According to BEEF-vdW, hexagonal Zr6TiSc [P-6m2] has a volume per atom of 22.7 Å3/atom.